Formula, System, Theory, Result
tsumoite (bismuth monotelluride), "P incorporated on the Te sublattice (site 2 of 3), 1/18 substitution", PBE+D3(BJ), lattice constant a 4.374 Å; lattice constant c 23.96 Å; mean distance from the doped site to its 3 nearest neighbours 2.761 Å; change in volume per atom -1.401 %
MAX-phase Ti2AlN, "neutral missing Al atom, 32 atoms per supercell", PBE, density of states within about 0.4 eV of the Fermi level 0.563 states/eV per atom